Calculated properties

CoZn (P6/mmm) (no spin) was studied in WC (remark: doubtful: it includes the strain energy of another functional's geometry), where its energy difference ΔE relative to the calculation started from ferromagnetic (FM) order equals 133.2 meV per Co atom.

CaCoSi2O6 (C2/c) (no spin) was studied in HSEsol (remark: doubtful: it includes the strain energy of another functional's geometry), where its energy difference ΔE relative to the calculation started from ferromagnetic (FM) order equals 2432 meV per Co atom.

Within RPBE, β-Co (no spin) (remark: doubtful: it includes the strain energy of another functional's geometry) is found to have an energy difference ΔE relative to the calculation started from ferromagnetic (FM) order of 252.2 meV per Co atom.

Within AM05, CsCoCl3 (No. 194) (spins alternating (0001) planes) (remark: doubtful: it includes the strain energy of another functional's geometry) is found to have an energy difference ΔE relative to the calculation started from ferromagnetic (FM) order of 150.2 meV per Co atom.